{"formula": "CoCdGe", "sg": "P4/nmm", "xc": "DFT-r2SCAN", "net spin moment [μ_B/atom]": 0.22}
{"formula": "Ca₂PN₃", "sg": "Cmce", "xc": "DFT-r2SCAN", "net spin moment [μ_B/atom]": 0.00}
{"formula": "Zr2TiTe2", "sg": "I4/mmm", "xc": "r2SCAN+rVV10", "bulk modulus [GPa]": 49}
{"formula": "ZnBe₂N₂", "sg": "P3̄m1", "xc": "DFT-r2SCAN", "formation energy per atom [eV/atom]": -0.73}
{"formula": "CaYGe₂", "sg": "Cmcm", "xc": "DFT-r2SCAN", "ρ [g/cm3]": 4.42, "E_hull (compound itself excluded from the hull) [meV atom⁻¹]": 116, "cohesive energy [eV/atom]": 4.24, "electronic density of states at the Fermi level N(EF) [per eV per atom]": 0.50}
{"formula": "Be₄AlC₂N", "sg": "P3m1", "xc": "DFT-HSE06", "computed smallest direct band-gap energy Eg,dir [eV]": 4.12}
{"formula": "In₉S₈", "sg": "R3m", "xc": "r2SCAN+rVV10", "ρ [g/cm3]": 4.30, "E_hull (compound itself excluded from the hull) [meV atom⁻¹]": 97, "cohesive energy [eV/atom]": 3.40, "electronic density of states at the Fermi level N(EF) [per eV per atom]": 0.25}
{"formula": "BiNb₂S₄", "sg": "Pmc2₁", "case": "(100) surface plane", "xc": "r2SCAN+rVV10", "vacuum work function [eV]": 4.35}